compound  symmetry  case  theory  remark  result
ZrSc2O  Cmmm  -  DFT (LDA)  -  average DOS within approximately ±0.2 eV of the Fermi level 0.989 states/eV per atom; average Fermi velocity 2.795 10⁵ m/s
Bi2GaIn6  -  (001)-oriented film, thickness ≈ 8 Å, indices referred to the ordered cell, Sn substituted for the outermost In  hybrid DFT (HSE06)  doubtful  average DOS within approximately ±0.2 eV of the Fermi level 0.496 states/eV per atom
BaIn2Ga2  I4/mmm  (100) surface, 7.1 Å film  DFT (r2SCAN)  -  average DOS within approximately ±0.2 eV of the Fermi level 0.626 states/eV per atom
In2NbTa2Se6(10-11) surface  R32  t_film = 10.1 Å  hybrid DFT (HSE06)  -  average DOS within approximately ±0.2 eV of the Fermi level 0.301 states/eV per atom